Calculated properties

r2SCAN+rVV10 gives Mn2RhCl6 in Pnnm a formation energy of -1.31 eV per atom.
DFT (PBE) predicts that Mn$_6$Ir$_2$N in #123 has a formation energy of -0.23 eV per atom.
DFT (PBE) gives FeBe2Al2 in I4/mmm a formation energy of 0.12 eV per atom.
r2SCAN+rVV10 gives AgHgSBr in P212121 a formation energy of -0.34 eV per atom.
r2SCAN meta-GGA predicts that BaBe$_3$O$_4$ in #182 has a formation energy of -2.94 eV per atom.
HSE06 hybrid DFT gives TlAuI2 in I4/mcm a formation energy of -0.44 eV per atom.
DFT (PBE) predicts that CsKPd in #189 has a formation energy of 0.07 eV per atom.
r2SCAN meta-GGA gives L21 ScPt$_2$In a formation energy of -1.01 eV per atom.